rev-vdW-DF2 predicts that HCOOH adsorbed on Ru(10-15) precovered with 1.2 dmpd per nm² (1.69 nm² cell, dmpd: 2,4-dimethylpentadienyl) (remark: this method missed its lab check on clean surfaces) has a surface binding energy of the adsorbate, Eb (negative if bound) of -1.23 eV.
r²SCAN+rVV10//rev-vdW-DF2 predicts that CH3OH adsorbed on Mo(321) precovered with 1.8 acac per nm² (1.67 nm² cell, acac: acetylacetonate) (remark: the same calculation in rev-vdW-DF2 missed its lab check on clean surfaces; the layer has a lower arrangement that the search missed) has a surface binding energy of the adsorbate, Eb (negative if bound) of -1.24 eV.
rev-vdW-DF2 predicts that Ir(C2H4)2(acac) adsorbed on Ir(100) (acac: acetylacetonate) (remark: this method missed its lab check) has a surface binding energy of the adsorbate, Eb (negative if bound) of -3.59 eV and an E_f (vs. Ir(s), CH₄(g), H₂O(g), H₂(g)) of 6.93 eV.
r²SCAN+rVV10//rev-vdW-DF2 gives Si2Cl6 adsorbed on Si-terminated CoSi2(111) precovered with 1.3 iPr-amd per nm² (1.49 nm² cell, iPr-amd: N,N'-diisopropylacetamidinate) (remark: the same calculation in rev-vdW-DF2 missed its lab check on clean surfaces) a surface binding energy of the adsorbate, Eb (negative if bound) of -0.55 eV.